Crystal	Symmetry	Theory	Remark	Result
Rb₂PdPtO₄	Amm2	PBEsol	-	elastic Debye temperature θD 188.9 K
Ga₄Al₂As₅P	C222	HSE06	-	calculated electronic band gap 1.99 eV
TlTaF6	R-3m	HSE06	doubtful: it includes the strain energy of another functional's geometry	ΔHf -3.08 eV atom⁻¹
Pt₂Pd₂Ni₅	C2/m	PBEsol+DMFT	-	maximum long-time d-shell magnetic moment in the paramagnetic phase 0.451 μ_B; maximum short-time (τ = 0) d-shell moment 1.060 μ_B; quasiparticle mass enhancement 2.075